Computed values

1. rhombohedral CNNbTa (space group R-3m): PET-OMAD-S (machine-learned potential) E_f -1.0 eV per atom
2. rhombohedral SSeSn₂ (space group R-3m): r²SCAN (remark: doubtful: it includes the strain energy of another functional's geometry) E_f -0.4 eV per atom